| Compound | Space group | System | Method | Formation energy [eV/atom] | expt. |
|---|---|---|---|---|---|
| AgMgZnAlTe4 | I-4 | - | r2SCAN meta-GGA | -0.6 | - |
| TaNiAs2 | Pnma | - | r2SCAN meta-GGA | -0.5 | - |
| CaAu4ZnIn | I-4m2 | - | r2SCAN meta-GGA | -0.5 | - |
| YBiTiO6 | P312 | - | r²SCAN+rVV10 | -2.6 | - |
| Bi2O2S | Pnnm | - | r2SCAN meta-GGA | -1.0 | - |
| LiTi5O8 | C2/m | - | r2SCAN meta-GGA | -3.0 | - |
| U3Ni3Bi4 | I-43d | - | r2SCAN meta-GGA | -0.4 | - |
| InAsSe3 | P21/m | - | r²SCAN+rVV10 | -0.4 | - |
| TlCu2Te2 | I4/mmm | - | DFT (PBEsol) | -0.1 | formation enthalpy -92 kJ/mol, or -0.191 eV/atom (298 K, EMF) |
| La4Mo6O23Te | P1 | - | r²SCANh | -2.6 | - |
| Ag2ZnSnTe2S2 | Fmm2 | - | r²SCAN+rVV10 | -0.3 | - |
| HfNb3In10 | Amm2 | - | r2SCAN meta-GGA | -0.2 | - |
| Li3BaCaPN4 | P21 | - | PBE0 | -0.9 | - |
| Gd6CmO12 | R-3 | - | r2SCAN meta-GGA | -3.4 | - |
| Ca27Mn4SnO32 | Cmmm | - | r²SCAN+U | -3.0 | - |
| Sr2GeNbO6 | Fm-3m | spin-paired calculation | r2SCAN meta-GGA | -2.7 | - |
| Cs3Al11O18 | P-3m1 | - | r2SCAN meta-GGA | -3.1 | - |
| AuRhS2 | R3m | - | r²SCAN+rVV10 | -0.3 | - |
| ordered ZnGa0.5Al0.5AsS | Pm | - | r2SCAN meta-GGA | -0.7 | - |
| Ta6N5 | R-3m | - | r2SCAN meta-GGA | -1.2 | - |
| WRe2Co | Cmcm | - | r2SCAN meta-GGA | 0.1 | - |
| Ca2Al6O11 | C2/m | - | r2SCAN meta-GGA | -3.3 | - |
| PdPt5 | C2/m | - | r2SCAN meta-GGA | 0.0 | - |
| ZnGa2SnN4 | Cmc21 | - | r2SCAN meta-GGA | -0.4 | - |
| TiV9O25 | P1 | - | r²SCAN+U | -2.3 | - |
| Rh2Mo3O12 | Pbcn | - | r²SCAN+U | -1.6 | - |
| Mg6TiO8 | Fm-3m | - | HSE06 hybrid DFT | -2.9 | - |
| Sr2Ca2Be3(SO4)F12 | P-4m2 | - | r²SCAN+rVV10 | -3.6 | - |
| HgZn2Be2S5 | Cmc21 | - | r²SCAN+rVV10 | -0.9 | - |
| Sr2Y3Pd9P7 | P-6 | - | r²SCAN+rVV10 | -1.1 | - |
| ordered Ta0.25Nb0.75N | P-6m2 | - | r2SCAN meta-GGA | -1.3 | - |
| Th2CuAu3 | P6/mmm | - | r2SCAN meta-GGA | -0.7 | - |